Task: estimate the HSE result for F_S in Sr₃TeS₂ (Immm, No. 71).
Answer: (+/0) defect level above the top of the valence band 2.61 eV and (+/0) defect level below the bottom of the conduction band 0.04 eV